crystal & symmetry & method & theoretical E$_{g}$^dir [eV] & theoretical band gap with SOC [eV] \\
\hline
PtSiV & Pnma & DFT-HSE06 & 0.50 & 0.44 \\